Calculated properties

HSE06 run on one H sitting in an O vacancy of amorphous In-W oxide having In:W = 5:1, mean over sites (remark: a learned potential made the glass; not checked against measurements) finished: insertion energy per H into the vacancy from H2 gas, empty charge state 0, filled charge state +1, E_F = CBM (negative means favourable) = -0.32 eV
r2SCAN+rVV10//rev-vdW-DF2 run on CH3N(CH2)CH2* → CH3N(CH)CH2* + H* on the Al-terminated Ni2Al3(10-11) surface (remark: not checked against measurements) finished: reaction energy with each species adsorbed separately = 0.24 eV
r2SCAN on r2SCAN+rVV10 geometries run on Ru(0001), with a full layer of H in fcc hollows, O atom (in a molecule with no bond to the surface; bonded to C and Hf; O-C 1.39 Å, O-Hf 1.90 Å) of intact adsorbed Hf(OMe)4, coverage 0.99 per nm² finished: O Bader charge (ground state) = -1.23 e
DD-PBE0 on HSE06 geometries run on monoclinic gallium oxide, V_Ga-Ca_Ga complex, charge -1, spin 1/2, on the Ga site with 4 O at a mean 1.84 Å and the Ga site with 6 O at a mean 2.00 Å, about C1 symmetry, nucleus: O with 1 O at 1.30 Å, 1 Ga at 2.18 Å and 1 Ca at 2.37 Å, with the most spin finished: ¹⁷O isotropic hyperfine coupling constant = -48.3 MHz, electron–nuclear dipolar coupling constant T for ¹⁷O (A∥ = A_iso + 2T) = -86.2 MHz, net spin within the atom's Voronoi cell = 0.494 electrons
binary-encounter-Bethe (BEB) theory on G0W0 levels//ωB97X-D3(BJ) run on gaseous Zr(NH2)2, name: diamidozirconium (remark: not checked against measurements; a ground state's spin is unsure; spin-contaminated) finished: Maxwellian-averaged ionization rate coefficient at an electron temperature of 2 eV = 2.7e-15 m³/s, Maxwellian-averaged ionization rate coefficient at an electron temperature of 3 eV = 1.1e-14 m³/s, Maxwellian-averaged ionization rate coefficient at an electron temperature of 5 eV = 3.8e-14 m³/s, Maxwellian-averaged ionization rate coefficient at an electron temperature of 10 eV = 1.3e-13 m³/s
r2SCAN+rVV10 run on rutile TiO2 with 1 Mg for Ti and 1 W for Ti in 16 formula units, lowest arrangement found, stress-free, space group Fmm2 (remark: not checked against measurements) finished: proportion of the valence band edge derived from oxygen states = 0.97, titanium character of the conduction-band-edge states = 0.95, oxygen character of the conduction-band-edge states = 0.05
r²SCAN run on non-crystalline In–Ga–Zn oxide with [In]:[Ga]:[Zn] = 4:1:1, O atom (bonded to 4 In; 3.21 Å from the defect) at an O vacancy with one H 2.5 Å away (charge -1; as H on metal; the missing O was bonded to 4 In; the metals nearest to the vacant site are In at 1.9 Å, In at 2.0 Å, In at 2.0 Å, In at 2.4 Å and In at 3.7 Å) (remark: not checked against measurements; a learned potential made the glass; the structure isn't a minimum in HSE06; it may ionize in a larger cell; metals trap two of the electrons, and in HSE06 such forms are almost never as stable as charge +1; includes a lasting rearrangement of the glass; without the cell's charged background, about 0.2 eV higher per unit of positive charge; with the core hole its sign may differ) finished: O 1s binding energy shift in the initial-state approximation, relative to the O mean in the pristine film = -0.19 eV, initial-state chemical shift of the O 1s XPS binding energy from the same atom's defect-free value = 0.02 eV
HSE06 ΔSCF on r2SCAN geometries run on CuAu-I ordered InGaAs2 in P-4m2, tetragonal, V_As-Be_Ga complex, In and Ga in alternate (001) planes (the real alloy is mostly random), charge 0, atom: Be with 3 As at 2.21 to 2.23 Å, part of the defect (remark: such values missed their lab check, which had only other elements; one k-point can split like atoms by about 0.3 eV) finished: Be 1s XPS chemical shift vs. Be on the Ga site (q = -1) = 0.59 eV